Simulation summary

We ran r2SCAN on V₅Se₄S₄ [No. 12] and found that its EFG V_zz (S) is 2.52 ×10²¹ V/m², its (V_xx − V_yy)/V_zz at the S site is 0.43, its magnitude of the S quadrupole coupling constant is 4.24 MHz and its highest ν_NQR(S) is 2.18 MHz. When Na2SrHgSb2 [Pmc21] is calculated with r2SCAN+rVV10, the electron effective mass for density of states calculations is 0.065 m_e, the effective density of states for electrons at room temperature is 4.2e+17 cm⁻³, the gap to the next-higher conduction band is 0.34 eV, the effective mass of a hole (m*_h) is 0.32 m_e, the hole DOS effective mass is 0.93 m_e and the effective density of states in the valence band at room temperature is 2.3e+19 cm⁻³.